Calculated properties

ωB97X-D3(BJ) run on gaseous BCl2(NH3), name: amminedichloroboron finished: B-Cl distance (center to ligand) = 1.808 Å, B-N distance = 1.608 Å, Cl-B-Cl angle = 118 degrees, Cl-B-N angle = 107 degrees